Simulation summary

According to r2SCAN+rVV10, the band of the bend of OH bonded to Si (mixed with the Si-O stretch of OH bonded to Si; motion of the slab's own bonds; the 2nd highest in wavenumber of 3 such; one mode per cell) at the reacting site before the step B-O-H* + HfCl4 → B-O-HfCl3* + HCl (earlier: BCl3 binds at O-H and loses Cl as HCl, then H2O replaces the grafted group's Cl with OH, releasing HCl (twice)) on hydroxylated α-cristobalite SiO₂(101) (single silanols, 4.9 OH/nm²) (1.6 nm² cell) (remark: not checked against measurements) has an infrared intensity (per cell, field normal to the surface) of 180 km/mol.
At the DFT (r2SCAN) level, Si3Ge (P-4m2) with P on 0.521% of the Si sites (1.9×10²⁰ cm⁻³) (ordered alloy, periodic array of neutral dopants, site beside 4 Si, at the undoped r2SCAN lattice, site symmetry -42m, no spin-orbit coupling) (remark: not checked against measurements; another form is close in energy, and other methods may prefer it) shows a band velocity relative to the undoped band's (corrected for the array's band folding, at the Fermi surface) of 1, a spectral weight kept by the unfolded band (at the Fermi surface) of 99 %, a share of the band on P (at the Fermi surface) of 0.8 % and a share of the band on the replaced atom before doping (at the Fermi surface) of 0.3 %.
At the PBEsol on r2SCAN geometries level, Pt impurity in Nb₂N in No. 162 (rich limits set by the pure elements or spontaneous vacancies, ignoring other compounds) (remark: the same calculation in r2SCAN missed its lab check) shows an equilibrium activation energy of diffusion by Nb vacancies, from its most stable site (Nb-rich) of 5.98 eV and an equilibrium activation energy of diffusion by Nb vacancies, from its most stable site (N-rich) of 4.37 eV.
At the HISS level, an interstitial tantalum atom (Taᵢ) in α-Al₂O₃ in No. 167 (net spin 2 μB at charge +1 and 1 μB at charge 0) (remark: such values missed their lab check) shows an emission width at 0 K (hole capture at charge 0) of 0.62 eV.
According to r2SCAN+rVV10, an unsupported 6-cation-layer (001) slab cleaved from ferroelectric o-ZrO₂ (Pca21) (polar axis c, 1×2 cell, with 2 × (OH⁻ added on the positive face and H⁺ added on the negative face), doped with 1 Zn for Zr and 1 O vacancy per 53 Å² cell, dopants in the outermost cation layer at the polarization's negative face) (remark: not checked against measurements) has a mean change on doping in the bond vectors of cation layer 1 (counted from the polarization's positive face) of 0.01 Å, a mean change on doping in the bond vectors of cation layer 2 (counted from the polarization's positive face) of 0.01 Å, a mean change on doping in the bond vectors of cation layer 3 (counted from the polarization's positive face) of 0.02 Å, a mean change on doping in the bond vectors of cation layer 4 (counted from the polarization's positive face) of 0.07 Å, a mean change on doping in the bond vectors of cation layer 5 (counted from the polarization's positive face) of 0.24 Å and a mean change on doping in the bond vectors of cation layer 6 (counted from the polarization's positive face) of 0.64 Å.
According to r2SCAN+rVV10, antipolar orthorhombic (Pbca) HfO2 with Mg on 3.12% of the cation sites, compensating vacancies on 1.56% of the O sites and uncompensated vacancies on 1.56% of the O sites (stress-free, one quasi-random Hf31MgO62 cell) has an effective coordination number of Mg of 5.9, a mean bond length of Mg of 2.124 Å, an effective coordination number of Hf of 6.6, a mean bond length of Hf of 2.128 Å, an effective coordination number of O of 3.4 and a mean bond length of O of 2.127 Å.
According to HISS, N on O's site near the interface of amorphous HfO2 on amorphous In2O3 (0.6 Å into the amorphous In2O3 from interface 1) (remark: one site in one model; a metastable level in HSE06; the glass itself may hold the carrier; includes a wider rearrangement of the stack; an unsure charge correction; the same calculation in HSE06 missed its lab check) has a transition level above valence band of amorphous In2O3 (+5/+4) of 2.93 eV.
At the r2SCAN with HSE06 band edges level, tungsten substituting for zinc (W_Zn) in MgZnO₂ in No. 26 (an ordered alloy, with the pure elements as reservoirs) (remark: an unsure finite-size correction; not checked against measurements) shows a formation energy with Fermi level in mid gap of 0.58 eV and a most stable charge with Fermi level in mid gap of 3 e.
According to r2SCAN-D4//ωB97X-D3(BJ), the gas-phase protolysis Rh(EtCp)(CO)2 + CH3SH → Rh(CH3S)(CO)2 + EtCpH (EtCpH: 1-ethylcyclopentadiene) (remark: the same calculation in ωB97M-V missed its lab check on activation energies; the saddle lies below the separated products; part of the path wasn't followed, so the barrier may be higher) has an activation enthalpy at 298 K (from separated reactants, singlet path) of 43.0 kJ/mol.
According to r2SCAN+rVV10 on rescaled rev-vdW-DF2 geometries, a single S_Al defect 2.9 Å beneath the Al-terminated NiAl(100) surface (remark: the same calculation in rev-vdW-DF2 missed its lab check on pure metals; the clean slab may be magnetic; run without spin, though it may be magnetic) has a substitution energy (S taken from gaseous H2S minus H2, Al returned to solid Al) of 2.35 eV.
According to rev-vdW-DF2, the band of the Hf-O stretch of O bonded to Hf and Mo (mixed with the antisymmetric Hf-O stretch of O bonded to three Hf and Mo; the higher in wavenumber of 2 such; 2 modes per cell) at the reacting site after the step O-H* + O-MoO2Cl* → (O)2MoO2* + HCl (earlier: MoO2Cl2 binds at O-H and loses Cl as HCl) on hydroxylated (1̄11) surface of monoclinic HfO₂ with 2.3 terminal OH/nm² and 2.3 bridging OH/nm² (1.3 nm² cell) (remark: such values missed their lab check in r2SCAN+rVV10; other bonds also changed, which the equation doesn't show; the product may have lower forms; less sure, as it couples to atoms that were held) has a harmonic wavenumber (intensity-weighted mean) of 516 cm-1.
According to optB88-vdW//rev-vdW-DF2, AlCl₃ on Al-terminated Al₃Ta(110) with 8.6 F atoms per nm² preadsorbed (1.4 nm² cell) (remark: the same calculation in rev-vdW-DF2 missed its lab check on clean surfaces; the surface itself rearranges; it binds differently on the clean surface) has a change in adsorption energy from the clean surface (positive if weaker) of 0.71 eV.
According to hybrid DFT (HSE06), N_O defect near the interface between amorphous Al₂O₃ and the amorphous InGaZnO₄ beneath it (5.2 Å into the amorphous Al2O3 from interface 2, at a site bonded to 3 Al) (remark: one site in one model; a nearby site is lower; a lower state of another sort isn't counted; includes a wider rearrangement of the stack; not converged with the cell's size; an unsure charge correction; this method missed its lab check) has a transition level above valence band of amorphous Al2O3 (+4/0) of 1.99 eV and a transition level below conduction band of amorphous Al2O3 (+4/0) of 3.44 eV.
According to LAK on r2SCAN geometries, an O atom (bonded to 2 In and 1 Ga; 3.22 Å from the defect) at an O vacancy (charge 0; the missing O was bonded to 1 In and 3 Zn; nearest metals Zn at 1.5 Å, Zn at 1.6 Å, Zn at 1.6 Å, In at 2.4 Å and Zn at 3.6 Å) in amorphous multicomponent oxide with In, Ga and Zn cations in a mole ratio of 1:1:4 (remark: such values missed their lab check; a learned potential made the glass) has a quadrupole coupling C_Q of ¹⁷O of 3.70 MHz.
According to DFT (r2SCAN), ZrO₂ + 6.25 at.% Mg (cation basis), orthorhombic Pbca, antipolar, with 3.12% of O sites empty to balance the dopant charge (clamped to the polar phase's (111) plane at 0% biaxial strain, in its own lowest orientation, one quasi-random Zr30Mg2O62 cell) (remark: not checked against measurements) has a shortest edge of the pseudocubic cell of 5.063 Å, a middle edge of the pseudocubic cell of 5.128 Å and a longest edge of the pseudocubic cell of 5.251 Å.
According to optB88-vdW on rev-vdW-DF2 geometries, an ordered monolayer of the sulfonic acid C18H38O3S (R-SO3H → RSO3* + H*, R = octadecyl, H* on a surface anion) on bare GaN(10-10) (4.06 molecules per nm², 2 per cell) (remark: this kind of calculation missed its lab check; such changes were mostly too negative) has a change in work function on coating (the step in the vacuum level, with no band bending) of -0.09 eV.
According to ωB97M-V/SMD//B3LYP-D4, aqueous Si-N bond cleavage of SiF₂-NH in the SiF₂NH(SiH₂NH)₃ ring (silicon nitride cluster model) by water (3 further explicit waters, in pure water, associative path) (remark: this method missed its lab check; the change with temperature is unreliable; ωB97M-V's Si-N barriers are far below those from measured etch rates) has a Gibbs energy barrier at 80 °C (largest rise from the reactants or any minimum reached first) of 48.0 kJ/mol, a log10 of the Eyring rate per bond in s⁻¹ (80 °C, in pure water) of 5.8, a Gibbs energy barrier at 160 °C (largest rise from the reactants or any minimum reached first) of 62.9 kJ/mol and a log10 of the Eyring rate per bond in s⁻¹ (160 °C, in pure water) of 5.4.
At the DFT-PBEsol level, a single Mo atom adsorbed on monolayer 1T-SnS₂ (unreacted with the surface) (remark: the same calculation in r2SCAN+rVV10 missed its lab check) shows a binding energy against the free atom (positive if bound) of 5.82 eV.
At the ωB97M-V/SMD//B3LYP-D4 level, the SiF₃-SiF₃ silicon cluster model with its Si-Si bond oxidized by HO₂⁻ in aqueous solution (3 further explicit waters, etchant at 1 mol/L, multistep oxidation) (remark: this method missed its lab check) shows an electronic energy of the product complex relative to the separated reactants of -762.0 kJ/mol.
At the BEEF-vdW on rev-vdW-DF2 geometries level, an ordered monolayer of the thiol C11H24OS (R-SH → RS* + H*, R = 11-hydroxyundecyl, H* on a surface anion) on unpassivated (110) face of rutile-structured TiO₂ (5.23 molecules per nm², 2 per cell) (remark: this kind of calculation missed its lab check; sensitive to the slab's thickness; such changes were mostly too negative; not every molecule is bonded to the surface; protons moved, so the layer isn't quite the equation's product) shows a change in work function on coating (the step in the vacuum level, with no band bending) of 0.95 eV.
At the r2SCAN+rVV10 level, m-phase Hf₀.₅Zr₀.₅O₂ (P21/c) containing strontium at 3.12% and tungsten at 3.12% of all cations (stress-free, one quasi-random Hf15Zr15SrWO64 cell) (remark: not checked against measurements) shows an energy relative to the polar Pca21 phase of -29.2 meV per formula unit.
According to RPBE on rescaled r2SCAN geometries, an interstitial nitrogen atom (Nᵢ) in Mo₃Si in No. 223 (most stable site, N next to 1 Si and 2 Mo, N taken from NH3 with release of H2) (remark: not checked against measurements) has a solution energy (without zero-point energy) of 3.42 eV and a solution energy (with zero-point energy from r2SCAN) of 3.03 eV.
According to a mean-field microkinetic model on optB88-vdW//rev-vdW-DF2 (worse than guessing on published processes), Rh deposition on a Rh(211) substrate by thermal ALD with sequential exposures to Rh(C5H5)(1,3-C4H6), O₃ and finally H₂ (doses: 10 Pa for 2 s then 100 Pa for 10 s then 100 Pa for 10 s, with 5 s purges) (remark: this model missed its lab check; every site acts as a step edge in the model; the precursor already loosens a ligand as it lands; the model has no sink for the precursor's carbon, so any that stays limits growth; saturation is unsure, as dense layers rebuild the surface; no growth of Rh; that may be false, as this functional puts deposition too far uphill) has a net Rh growth per cycle (100 °C) of 0.00 atoms/nm².
At the B3LYP-D4/C-PCM level, the third intermediate along the aqueous H₃PO₄ etching pathway of SiO₂, modeled as Si-O bond cleavage in the SiF₃-OSiH₃ cluster (1 further explicit water, etchant at 1 mol/L, associative path; at this point: adduct) shows a Si-O distance (bond to the leaving group) of 1.871 Å.